With HSE06 on r2SCAN geometries, we obtain for an O atom (bonded to 1 In and 3 Zn at 1.94 to 2.30 Å) in amorphous In-Zn oxide (In:Zn = 2:1) (defect-free, quenched sample 5) (remark: such values missed their lab check; a learned potential made the glass) a ¹⁷O NMR quadrupolar coupling parameter C_Q of -2.20 MHz.
With HSE06 on r2SCAN geometries, we obtain for an O atom (bonded to 4 In; 3.21 Å from the defect) at two interstitial H from a split H2 (charge 0; as one H on metal and a hydroxyl; the metals nearest to either H are In at 1.7 Å, In at 2.7 Å, In at 2.8 Å, In at 2.9 Å and In at 3.2 Å) in non-crystalline In2O3 (remark: such values missed their lab check; a learned potential made the glass; includes a lasting rearrangement of the glass) a ¹⁷O NMR quadrupolar coupling parameter C_Q of -1.79 MHz.
With r2SCAN meta-GGA, we obtain for an O atom (bonded to 1 In and 2 Ga; 2.70 Å from the defect) at an O vacancy (charge +2; the missing O was bonded to 3 Ga; nearest metals Ga at 2.2 Å, Ga at 2.3 Å, Ga at 2.3 Å, Ga at 3.4 Å and In at 3.4 Å) in amorphous In-Ga oxide (In:Ga = 1:5) (remark: such values missed their lab check; a learned potential made the glass) a ¹⁷O NMR quadrupolar coupling parameter C_Q of 6.03 MHz and an EFG tensor asymmetry of 0.53.
Calculations on an O atom (bonded to 3 In at 2.05 to 2.07 Å) in In-Ga-Zn oxide (amorphous, 3:1:1 metal atomic ratio) (defect-free, quenched sample 5) with HSE06 on r2SCAN geometries (remark: such values missed their lab check; a learned potential made the glass) yield a ¹⁷O NMR quadrupolar coupling parameter C_Q of 5.79 MHz.
Calculations on an O atom (bonded to 2 Ga and 1 Zn at 1.85 to 2.06 Å) in amorphous Ga-Zn-O with Ga:Zn = 5:1 (defect-free, quenched sample 5) with HSE06 on r2SCAN geometries (remark: such values missed their lab check; a learned potential made the glass) yield a ¹⁷O NMR quadrupolar coupling parameter C_Q of 6.09 MHz.
Calculations on an O atom (bonded to 1 Ga and 3 Zn; 2.87 Å from the defect) at an O vacancy holding one H (charge -1; as H on metal; the missing O was bonded to 2 Ga and 1 Zn; nearest metals Ga at 1.4 Å, Ga at 2.0 Å, Zn at 2.0 Å, Ga at 3.3 Å and Ga at 3.5 Å) in amorphous Ga-Zn-O with Ga:Zn = 1:1 with HSE06 on r2SCAN geometries (remark: such values missed their lab check; a learned potential made the glass; metals trap two of the electrons; includes a lasting rearrangement of the glass) yield a ¹⁷O NMR quadrupolar coupling parameter C_Q of -3.83 MHz.
Calculations on an O atom (bonded to 1 In and 3 Zn; 3.53 Å from the defect) at an O vacancy holding one H (charge -1; as H on metal; the missing O was bonded to 1 In and 2 Zn; nearest metals Zn at 1.6 Å, Zn at 1.8 Å, In at 1.8 Å, In at 2.8 Å and Zn at 2.8 Å) in In-Ga-Zn oxide (amorphous, 1:1:4 metal atomic ratio) with r2SCAN meta-GGA (remark: such values missed their lab check; a learned potential made the glass; metals trap two of the electrons, and in HSE06 such forms are almost never as stable as charge +1; the sign means little, as η is near 1) yield a ¹⁷O NMR quadrupolar coupling parameter C_Q of -2.22 MHz and an EFG tensor asymmetry of 0.92.
With HSE06 on r2SCAN geometries, we obtain for an O atom (bonded to 3 In and 1 Ga at 1.94 to 2.34 Å) in amorphous In-Ga oxide (In:Ga = 3:1) (defect-free, quenched sample 8) (remark: such values missed their lab check; a learned potential made the glass) a ¹⁷O NMR quadrupolar coupling parameter C_Q of 2.92 MHz.
Calculations on an O atom (bonded to 2 Ga and 1 Zn at 1.80 to 1.92 Å) in amorphous Ga-Zn-O with Ga:Zn = 2:1 (defect-free, quenched sample 5) with HSE06 on r2SCAN geometries (remark: such values missed their lab check; a learned potential made the glass) yield a ¹⁷O NMR quadrupolar coupling parameter C_Q of 4.78 MHz.
With r2SCAN meta-GGA, we obtain for an O atom (bonded to 1 In, 1 Ga and 1 Zn; 2.69 Å from the defect) at interstitial H (charge -1; as H on metal; nearest metals Zn at 1.7 Å, Zn at 1.9 Å, Zn at 2.5 Å, Zn at 2.8 Å and Zn at 3.1 Å) in In-Ga-Zn oxide (amorphous, 2:1:3 metal atomic ratio) (remark: such values missed their lab check; a learned potential made the glass; usually not the lowest form at this charge; includes a lasting rearrangement of the glass) a ¹⁷O NMR quadrupolar coupling parameter C_Q of 4.32 MHz and an EFG tensor asymmetry of 0.89.
With LAK on r2SCAN geometries, we obtain for an O atom (bonded to 4 In; 2.58 Å from the defect) at an O vacancy holding one H (charge +1; as H on metal; the missing O was bonded to 3 In and 1 Ga; nearest metals In at 2.2 Å, In at 2.2 Å, In at 2.2 Å, Ga at 2.3 Å and Ga at 4.0 Å) in amorphous In-Ga-O with In:Ga = 2:1 (remark: such values missed their lab check; a learned potential made the glass) a ¹⁷O NMR quadrupolar coupling parameter C_Q of 1.15 MHz.
With LAK on r2SCAN geometries, we obtain for an O atom (of a hydroxyl; neighbours Zn at 2.02 Å (which has 4 O), In at 2.22 Å (6 O), In at 2.28 Å (6 O); H at 0.989 Å; 0.99 Å from the defect) at interstitial H (charge -1; as a hydroxyl; nearest metals Zn at 2.3 Å, Ga at 2.6 Å, In at 2.7 Å, In at 2.7 Å and In at 2.8 Å) in In-Ga-Zn oxide (amorphous, 1:2:1 metal atomic ratio) (remark: such values missed their lab check; a learned potential made the glass; metals trap two of the electrons, and in HSE06 such forms are almost never as stable as charge +1; includes a lasting rearrangement of the glass) a ¹⁷O NMR quadrupolar coupling parameter C_Q of -5.03 MHz and an EFG tensor asymmetry of 0.67.